Calculated properties

| crystal | space group | case | method | remark | result |
|---|---|---|---|---|---|
| Ag12CuIn3 | P4/mmm | neutral vacancy on the Ag sublattice (V_Ag) (site 4 of 5), cell size N_atoms = 32 | SG4 | - | average DOS within approximately ±0.4 eV of the Fermi level 0.315 states/eV per atom |
| Pb2CdSeTe2 | P3m1 | neutral antisite Cd on the Te sublattice (Cd_Te) (next to 6 Pb), 24-atom host supercell, chemical potentials taken from the elemental phases | rSCAN | doubtful: it includes the strain energy of another functional's geometry | formation enthalpy 2.45 eV |